Simulation summary

TiMoSi2 (P-6m2) by DFT-PBEsol -> N(E) within ~0.2 eV of EF 0.513 states/eV per atom, average Fermi velocity 4.081 10⁵ m/s, isotropic shear modulus μ (Hill approximation) 88.46 GPa, Hill-averaged Young's modulus 226.9 GPa, C11 231.7 GPa, C12 108.7 GPa
In3Al3SbP2As3 (P31m) by r²SCAN+D3(BJ) -> effective mass of electrons 0.11 m0
GdScSi2 (Amm2), (010) surface, 8.3 Å film by DFT-r2SCAN -> magnetic moment 2.05 μ_B/atom
Ge2SiN4 (Pm), carbon on the nitrogen site (site 1 of 8), 1 in 16 by DFT (LDA) -> unit cell dimension a 7.922 Å, b-axis length 2.993 Å, c 7.918 Å, avg. dopant–NN distance (3 neighbors) 1.851 Å, atomic volume change ΔΩ/Ω0 1.246 %